Compound	Symmetry	Theory	Result
hexagonal AgBa2LiP2	P-6m2, hexagonal	GGA-PBEsol	minimum optical phonon frequency ω_min at the Γ point (imaginary modes negative) 67.65 cm⁻¹
tetragonal AgZrHf2	P4/mmm, tetragonal	PET-MAD-S 1.6 (machine-learned potential)	compression modulus 100 GPa